Computed values

amorphous 36.1Nb₂O₅–36.7BaO–27.2SiO₂ (mol%) / r2SCAN+rVV10 (remark: a learned potential made the glass) / high-frequency dielectric constant 3.59 / static dielectric constant (electronic + ionic) 15.7
amorphous 81SiO₂–10.7Al₂O₃–8.3P₂O₅ (mol%) / r2SCAN+rVV10 (remark: a learned potential made the glass) / high-frequency dielectric constant 2.20 / static dielectric constant (electronic + ionic) 4.16
amorphous Si41Ca25B19Al15 oxynitride with 10% N / r2SCAN+rVV10 (remark: a learned potential made the glass) / high-frequency dielectric constant 2.61 / static dielectric constant (electronic + ionic) 7.30
amorphous 71SiO₂–29Al₂O₃ (mol%) / r2SCAN+rVV10 (remark: a learned potential made the glass) / high-frequency dielectric constant 2.40 / static dielectric constant (electronic + ionic) 5.44
a-As₂₈Sb₈Te₄₀Se₂₄ / r2SCAN+rVV10 (remark: a learned potential made the glass) / high-frequency dielectric constant 14.0 / static dielectric constant (electronic + ionic) 26.1
amorphous Hf60Al16Zr16Si8 oxide / r2SCAN+rVV10 (remark: a learned potential made the glass) / high-frequency dielectric constant 4.08 / static dielectric constant (electronic + ionic) 17.8
amorphous 85.2In₂O₃–14.8HfO₂ (mol%) / r2SCAN+rVV10 (remark: a learned potential made the glass) / high-frequency dielectric constant 4.48 / static dielectric constant (electronic + ionic) 16.8
amorphous 67La₂O₃–16.5Y₂O₃–16.5BaO (mol%) / r2SCAN+rVV10 (remark: a learned potential made the glass) / high-frequency dielectric constant 4.15 / static dielectric constant (electronic + ionic) 26.1